DFT results

| formula | space group | functional | result |
|---|---|---|---|
| RbScSnBr6 | P312, no. 149 | r2SCAN+rVV10 | gap slope with pressure -157 meV/GPa; calculated gap slope with log volume 1.80 eV; calculated least direct gap slope with log volume 1.61 eV; hydrostatic bulk modulus 11.5 GPa |
| K2LaP2S7 | P2_1/c, no. 14 | r2SCAN+rVV10 shifted to the HSE06 gap | refractive index at long wavelengths 2.15; electronic permittivity 4.64; refractive index at 589 nm 2.24; birefringence at long wavelengths 0.102; birefringence at 589 nm 0.120; Abbe number 18 |
| SrS4O13 | C2/c, no. 15 | r2SCAN meta-GGA | elastic constant (C44) 13.1 GPa; elastic constant (C55) 25.4 GPa; elastic constant (C66) 24.3 GPa; elastic constant (C15) 13.1 GPa; elastic constant (C25) 6.4 GPa; elastic constant (C35) 10.9 GPa |
| Gd2Pt3InGa4 | Cmc21 | r2SCAN meta-GGA | volume 18.8 Å³/atom |
| Ba3Ga2SnO8 | P-3m1, no. 164 | r2SCAN meta-GGA | electrons per atom (filled shells, Ba 5p) 5.9; band centre from the valence band top (filled shells, Ba 5p) -10.72 eV; electrons per atom (filled shells, Ga 4s) 0.5; band centre from the valence band top (filled shells, Ga 4s) -5.53 eV; electrons per atom (filled shells, Ga 4p) 0.8; band centre from the valence band top (filled shells, Ga 4p) -3.18 eV |
| LaY2Pd4Ga2 | C2/m, no. 12 | r2SCAN meta-GGA | volume 20.8 Å³/atom |
| BaPt4In6 | I-42m, no. 121 | r2SCAN meta-GGA | energy of formation -0.68 eV/atom |
| SrPd2AlSn | P4/nmm, no. 129 | r2SCAN meta-GGA | field gradient Vzz (Sr) -0.06 ×10²¹ V/m²; field gradient's asymmetry (Sr) 0.00; quadrupole coupling size (Sr) 0.407 MHz; highest NQR line (Sr) 0.068 MHz; field gradient Vzz (Al) 0.81 ×10²¹ V/m²; field gradient's asymmetry (Al) 0.00 |